DFT results

## Ti(CH3)Cl3* → Ti(CH2)Cl3* + H* on Si-terminated C54-TiSi2(111) with 5.9 I/nm² preadsorbed, simulation cell of 1.36 nm² in the surface plane
rev-vdW-DF2 results
remark: this method missed its lab check on clean surfaces' barriers; the layer has a lower arrangement that the search missed; the surface itself rearranges; it binds differently on the clean surface
change in apparent activation energy relative to the clean surface, both measured from the gas phase: 1.45 eV

## corundum (alumina), (Cu_i–Mg_Al) defect complex, charge -1, spin 1/2, about C3 symmetry, nucleus: Al with 3 O at 1.79 Å and 1 Cu at 2.12 Å, with the most spin
DD-PBE0 on HSE06 geometries results
remark: this charge is never the stable one; the isotropic part lacks core polarization
isotropic ²⁷Al HFCC: 1314 MHz
²⁷Al dipolar hyperfine coupling b (A_∥ = a_iso + 2b): 37.2 MHz

## N_O defect in a-In-Ga-Zn-O with a cation ratio of In:Ga:Zn = 1:2:1, O site, originally CN = 3 with r(O–Ga) = 1.82, 1.87 Å and r(O–In) = 2.08 Å, E_C − E_F = 0, w.r.t. ½N2 and ½O2
DFT-HSE06 results
remark: a learned potential made the glass; not checked against measurements, and a related check on crystals missed; one site in one model; includes a lasting rearrangement of the glass
defect formation energy, q = +1: 5.91 eV

## (0001) surface of GaN, hydrogen-terminated away from the reaction site, reaction N2H4(g) + C2H5* → N2H3* + C2H6(g) (exchange with a surface group; the molecule's H atom bonds to the surface group's C atom, and the rest of the molecule stays on the surface) at a surface Ga atom, fractional H surface coverage 0.75, Ga-H at a neighbouring site, slab supercell with 1.05 nm² surface area per side
r2SCAN+rVV10 results
R(H-C) in the transition-state geometry, new bond: 1.30 angstrom
d(N–H) at the TS (bond cleaved): 1.51 angstrom
d(Ga–C) at the TS (bond cleaved): 2.24 angstrom
lower bound on the imaginary mode frequency at the first-order saddle point: 965 1/cm